Computed values

crystal & space group & functional & cell volume per atom [Å^3/atom] \\
\hline
LiMnCl4 & P-1 & r²SCAN+U+rVV10 & 21.3 \\
ordered ZnGa4.5Al0.5 & P4/mmm & DFT-r2SCAN & 17.5 \\
CaCoRuSi2 & I-4m2 & DFT-r2SCAN & 15.9 \\
Y2Au4Zn & C2/m & DFT-r2SCAN & 20.7 \\